First-principles data

rhombohedral CuScO$_{2}$ (ε_[1$\bar{1}$00] = -1.6%, uniaxial) was studied in r²SCAN+D3(BJ)-ATM, where its static dielectric constant equals 12.2. GaCs$_{2}$Cl$_{5}$ in I4mm, no. 107 was studied in DFT-r2SCAN, where its static dielectric constant equals 5.1.